Simulation summary

As2CeLiZn (P3m1) was studied in r2SCAN shifted to the HSE06 gap, where its refractive index for 589 nm light polarised normal to the c axis equals 3.79 and its refractive index at 589 nm for light polarized along c equals 3.83.